Simulation summary

KLiLu<sub>2</sub>O<sub>4</sub> [P-3m1] | HSE | optical permittivity ε<sub>opt</sub> 3.15 | lowest optical phonon frequency ω<sub>opt</sub>(Γ) 30 1/cm | wavenumber of the highest vibrational mode at the Brillouin zone center with TO–LO splitting 917 1/cm
CuAl<sub>3</sub>O<sub>2</sub>N<sub>2</sub> [P-3m1], (01-12) facet | r2SCAN+rVV10 | E<sub>surf</sub> 1.57 J/m²
Cu<sub>2</sub>Pd<sub>3</sub>O<sub>8</sub> [C2/m] | r2SCAN+U | mass density 6.73 g/cm^3 | E<sub>compound</sub> − E<sub>competing</sub> phases 90 meV per atom
Sm2CrO6 [C2/c], temperature: 600 | Boltzmann equation in PET-OMat, on a structure that the potential relaxed and DFT didn't | average phonon linewidth-to-frequency ratio at 600 K from the Boltzmann transport equation with a machine-learned interatomic potential 8.91 %
CaTiN<sub>2</sub> [I-42d], (111) facet | r²SCAN | E<sub>surf</sub> 1.74 J/m²
Na2ThBr6 [Pnnm, orthorhombic] | r2SCAN+rVV10 | magnetic moment 0.00 Bohr magnetons per atom
SnBi<sub>3</sub>Sb<sub>6</sub> [R-3m] | r2SCAN+rVV10 | E<sub>f</sub> 0.00 eV/atom
NiSi<sub>3</sub>P<sub>4</sub> [Pmn2<sub>1</sub>] | r²SCAN | E<sub>f</sub> -0.29 eV/atom
CoNiSi [C2/m] | r²SCAN | atomic volume 10.6 Å³/atom
CaSnO<sub>3</sub> [R-3], temperature: 500 | Boltzmann equation in r2SCAN | Tr(κ<sub>L</sub>)/3 at 500 K from DFT (r2SCAN) and the Boltzmann transport equation 6.76 W/m-K | κ<sub>lat</sub> along the lowest-conductivity axis (T = 500 K, BTE, r²SCAN) 5.23 W/m-K | lattice thermal conductivity anisotropy ratio κ<sub>max</sub>/κ<sub>min</sub> at 500 K (BTE, r2SCAN) 1.44 | mean relative phonon linewidth at 500 K (BTE, r2SCAN) 2.75 % | wave-like tunneling fraction of the lattice thermal conductivity at 500 K from the Boltzmann transport equation with r2SCAN 6.25 %
Y<sub>2</sub>Sc<sub>2</sub>Te<sub>3</sub>Se<sub>2</sub>S<sub>2</sub> [P2/m] | derived from AMSET without the carriers' screening of phonons (r2SCAN's bands fitted to HSE06's, with spin-orbit coupling), and from the phonons' Boltzmann equation (r2SCAN) | peak p-type ZT at 600 K with the lattice thermal conductivity scaled from 300 K 0.18
Ga<sub>2</sub>AlAs<sub>3</sub> [I-4m2] | r2SCAN with the gap of HSE06, with independent particles | n<sub>max</sub> at 1550 nm 3.17